First-principles data

* OH-terminated MgO(111) (initial bridging hydroxyl density 13.1 nm⁻²) with 9.8 OH/nm² exchanged for F, 0.92 nm² cell: r²SCAN+rVV10 (remark: from a provisional projection) ICOHP(F-Mg), mean for added F bonded to 3 Mg -1.30 eV, mean fluorine–magnesium bond order (ICOBI) for added fluorine bound to 3 Mg 0.10